compound; space group; system; theory; result
Bi6CuRh2(001) surface; Cm; sites: 1; RPA, on RPBE's structures; "adsorption energy of O in the RPA 1.25 eV; adsorption energy of OH in the RPA 0.50 eV; adsorption energy of O less that of OH in the RPA 0.75 eV"
Ta8C7(100) surface; Fm-3m; sites: 1; RPA, on RPBE's structures; adsorption energy of O in the RPA -1.47 eV